Cd2Zn3S5 [Cm] by r2SCAN → a 13.12 Å, lattice parameter b 3.923 Å, lattice parameter c 9.674 Å
laitakarite (Bi4Se3) [R-3m], P substituting for Bi (3-fold site), 1 in 16 by r²SCAN+rVV10 → a 4.234 Å, lattice parameter c 40.74 Å, average of the 3 shortest interatomic distances from the doping site 2.686 Å, lattice volume change on a per-atom basis -1.545 %
Ta3Nb13 [Amm2], W substituting for Ta (next to 6 Nb and 2 Ta), 1 in 6 by r2SCAN → a 6.596 Å, lattice parameter b 9.331 Å, lattice parameter c 9.327 Å, average of the 8 shortest interatomic distances from the doping site 2.811 Å, lattice volume change on a per-atom basis -0.487 %
Mn2Fe5Co [I4/mmm] by r2SCAN → a 5.817 Å, lattice parameter c 5.811 Å